According to PBE, Pd6TeSe5 (R32) (remark: doubtful: it includes the strain energy of another functional's geometry) has a formation energy referenced to the P63/mmc phases of PdSe and PdTe of 10.75 meV atom⁻¹.